DFT results

| crystal | method | volume [Å³ per atom] |
|---|---|---|
| L10 titanium monoaluminide | DFT (r2SCAN) | 16.0 |